r2SCAN+U gives trigonal Br6KNaNp (space group P-31c, No. 163) a nearest neighbours (Np–Br) of 2.78 Å, a nearest neighbours (Na–Br) of 2.96 Å and a nearest neighbours (K–Br) of 3.30 Å.
r2SCAN meta-GGA predicts that orthorhombic Bi3Ti13 (space group Amm2, No. 38) has a states at the Fermi level per eV per atom of its element (Ti 3d) of 0.62, a states at the Fermi level per eV per atom of its element (Bi 6s) of 0.014 and a states at the Fermi level per eV per atom of its element (Bi 6p) of 0.080.
r2SCAN shifted to the HSE06 gap gives orthorhombic Ge2O5Sr (space group Cmce, No. 64) a refractive index at 589 nm (along a) of 1.89, a refractive index at 589 nm (along b) of 1.89 and a refractive index at 589 nm (along c) of 1.87.
r2SCAN meta-GGA gives orthorhombic BaIrZn3 (space group Imma, No. 74) a density of 7.76 g/cm³.
r2SCAN meta-GGA gives Mg2NbRh4In (space group P4/mmm) an electrons per atom (filled shells, In 5p) of 2.5 and a band centre from the Fermi level (filled shells, In 5p) of -3.68 eV.
r2SCAN meta-GGA predicts that orthorhombic AgAl6Zn5 (space group Cmmm, No. 65) has an elastic constant (C44) of 15.0 GPa, an elastic constant (C55) of 15.1 GPa and an elastic constant (C66) of 19.0 GPa.
r2SCAN+U gives monoclinic F10K4Pu (space group C2/m, No. 12) a mean Bader basin volume (K) of 18.9 Å³, a mean Bader basin volume (Pu) of 13.9 Å³ and a mean Bader basin volume (F) of 15.7 Å³.
r2SCAN+rVV10 shifted to the HSE06 gap predicts that Rb2Cu2PdBr6 (space group C2/m) has a refractive index at long wavelengths of 2.17, an electronic permittivity of 4.70, a refractive index at 589 nm of 3.10, a birefringence at long wavelengths of 0.509, a birefringence at 589 nm of 2.054 and an onset of direct absorption at 1 per μm of 1.84 eV.
r2SCAN meta-GGA predicts that monoclinic Ag6Al5Zn (space group C2/m, No. 12) has a states at the Fermi level of 0.23 per eV per atom.
r2SCAN+U predicts that triclinic K2MgO12Pu3 (space group P-1, No. 2) has a net spin moment (with spin-orbit coupling) of 1.89 μB per formula unit.
r2SCAN meta-GGA gives Nb2MnPd (space group P4/mmm) a states at the Fermi level of 0.47 per eV per atom.
r2SCAN meta-GGA gives tetragonal Nb5O15Sr3 (space group P4/mbm, No. 127) a mean Bader charge (Sr) of 1.68 e, a mean Bader charge (Nb) of 2.84 e and a mean Bader charge (O) of -1.28 e.
r2SCAN meta-GGA gives hexagonal Ge2SiTi6 (space group P-62m, No. 189) a volume of 16.1 Å³ per atom.
r2SCAN+rVV10 gives monoclinic Br2Ge3La3 (space group C2/m, No. 12) a unscreened plasma energy of free electrons of 1.84 eV, a least unscreened plasma energy over polarisations of 0.73 eV, a lowest plasmon of 11.49 eV, a sunlight absorbed by an opaque piece of 62 %, a daylight through a 10 nm film of 38 % and a width of hyperbolic range of 0.00 eV.
r2SCAN meta-GGA predicts that orthorhombic BaIn3Mg3 (space group Pmmn, No. 59) has an interband ε2 (3 eV) of 11 and an interband ε2 (5 eV) of 3.0.
r2SCAN meta-GGA gives tetragonal AlIr3V2 (space group P4/mmm, No. 123) (remark: metallic, and in good metals electrons carry most of the heat) a bulk over shear modulus of 1.86, a longitudinal sound speed of 5.61 km/s, a transverse sound speed of 3.14 km/s, a mean sound speed of 3.49 km/s, a Debye temperature of 435 K and a minimum lattice thermal conductivity of 1.2 W/(m K).